LDA predicts that a sheet of BiTeCl (P63mc) (2 layers) (remark: doubtful) has a CBM depth below vacuum of 6.11 eV.